First-principles data

* bare Cu(111) as against amorphous HfO2 with 6.7 × 10¹⁴ OH/cm², initial uptake of HfCl4 after the inhibitor butylphosphonic acid (100 Pa; a full layer wherever it stays), under 10 Pa of precursor: transition-state theory on optB88-vdW//r2SCAN+rVV10 (no better than guessing on published processes) (remark: r2SCAN+rVV10 missed its lab check on sticking probabilities; first steps on ideal surfaces, not a film's selectivity; one patch of a glass that a learned potential made; the limits are for a further step that takes 1 s or no time; this approach missed its lab check on selectivity; uptake on Cu(111) is rough; uptake on HfO2 may be too high) log10 uptake-rate ratio, Cu(111) over HfO2, at 150 °C (lower bound) -17.3, log10 uptake-rate ratio, Cu(111) over HfO2, at 250 °C (lower bound) -17.2, log10 uptake-rate ratio, Cu(111) over HfO2, at 350 °C (lower bound) -17.2, upper bound on log10 of the uptake-rate ratio, Cu(111) to HfO2, at 150 °C -11.5, upper bound on log10 of the uptake-rate ratio, Cu(111) to HfO2, at 250 °C -10.0, upper bound on log10 of the uptake-rate ratio, Cu(111) to HfO2, at 350 °C -9.0